Computed values

* CuAl2-type iron distannide(312) surface: DFT (r2SCAN) workfunction 4.25 eV
* tetragonal ErCrCoSi<sub>2</sub>(001) surface (space group P4/mmm, No. 123): DFT (r2SCAN) workfunction 2.76 eV
* monoclinic Co<sub>2</sub>PdTa<sub>4</sub>Se<sub>12</sub>(20-1) surface (space group C2/m, No. 12), spin-paired calculation: r2SCAN+rVV10 workfunction 5.29 eV
* trigonal Mn<sub>2</sub>Te<sub>3</sub>(11-20) surface (space group P-31c, No. 163): DFT (r2SCAN) workfunction 5.11 eV
* orthorhombic TiCu<sub>2</sub>Au(201) surface (space group Pmmn, No. 59): DFT (r2SCAN) workfunction 4.46 eV
* orthorhombic Pt<sub>3</sub>Ga<sub>2</sub>As(021) surface (space group Pnma, No. 62): DFT (r2SCAN) workfunction 4.76 eV
* ScTaCo6 (space group Fm-3m), (110) surface: DFT (r2SCAN) workfunction 4.37 eV
* monoclinic Ti<sub>2</sub>CrCoAs<sub>2</sub>(10-1) surface (space group P2<sub>1</sub>/m, No. 11): r2SCAN+rVV10 workfunction 3.97 eV
* orthorhombic Ti<sub>3</sub>BO(130) surface (space group Cmcm, No. 63): DFT (r2SCAN) workfunction 3.79 eV
* tetragonal Co<sub>2</sub>Be(332) surface (space group I4/mcm, No. 140): DFT (r2SCAN) workfunction 4.55 eV
* orthorhombic FeCo<sub>3</sub>(010) surface (space group Immm, No. 71): DFT (r2SCAN) workfunction 4.86 eV
* Co4Pd12S7 (space group I-43m), (110) surface: DFT (r2SCAN) workfunction 5.25 eV
* tetragonal BaFe<sub>2</sub>Ge<sub>2</sub>(105) surface (space group I4/mmm, No. 139): DFT (r2SCAN) workfunction 3.07 eV
* Mo3Cr (space group P4/nmm), (103) surface: DFT (r2SCAN) workfunction 4.43 eV
* ThC (space group C2/m), (131) surface: DFT (r2SCAN) workfunction 2.55 eV
* trigonal VCrAl(0001) surface (space group P-3m1, No. 164): DFT (r2SCAN) workfunction 3.91 eV
* tetragonal Co<sub>2</sub>CuAl<sub>3</sub>(110) surface (space group P4/mmm, No. 123): DFT (r2SCAN) workfunction 4.74 eV
* tetragonal Mo<sub>3</sub>Mn(114) surface (space group P4/mmm, No. 123): DFT (r2SCAN) workfunction 4.11 eV
* cubic FeRu(110) surface (space group Pm-3m, No. 221): DFT (r2SCAN) workfunction 4.82 eV
* cubic NaBa<sub>2</sub>IrO<sub>6</sub>(110) surface (space group Fm-3m, No. 225): DFT (r2SCAN) workfunction 4.79 eV
* hexagonal Sc<sub>2</sub>Ni<sub>3</sub>Si(10-12) surface (space group P6<sub>3</sub>/mmc, No. 194), spin-paired calculation: DFT (r2SCAN) workfunction 3.15 eV
* rhombohedral Fe<sub>8</sub>Al(10-11) surface (space group R-3, No. 148): DFT (r2SCAN) workfunction 4.23 eV
* cubic NbFeCoGa(110) surface (space group F-43m, No. 216): DFT (r2SCAN) workfunction 4.51 eV
* tetragonal Mo<sub>2</sub>NiB<sub>2</sub> (molybdenum nickel boride) (space group P4/mbm, No. 127), (210) facet, spin-paired calculation: DFT (r2SCAN) workfunction 4.78 eV
* trigonal MnNi<sub>2</sub>Al<sub>3</sub>(01-12) surface (space group P-3m1, No. 164): DFT (r2SCAN) workfunction 4.65 eV
* hexagonal MoAl<sub>5</sub>(11-22) surface (space group P6<sub>3</sub>22, No. 182): DFT (r2SCAN) workfunction 4.32 eV
* trigonal TiV<sub>2</sub>N<sub>3</sub>(01-12) surface (space group P-3m1, No. 164): DFT (r2SCAN) workfunction 3.16 eV
* orthorhombic LaCo<sub>4</sub>Ru(100) surface (space group Cmmm, No. 65): DFT (r2SCAN) workfunction 3.81 eV
* cubic TaMnCo<sub>2</sub>(110) surface (space group Fm-3m, No. 225): DFT (r2SCAN) workfunction 4.73 eV
* Zr2Re3Zn (space group R-3m), (10-17) surface: DFT (r2SCAN) workfunction 3.83 eV
* monoclinic MnFeB(101) surface (space group C2/m, No. 12): DFT (r2SCAN) workfunction 3.95 eV
* orthorhombic LaFe<sub>5</sub>P<sub>3</sub>(001) surface (space group Pnma, No. 62): DFT (r2SCAN) workfunction 3.81 eV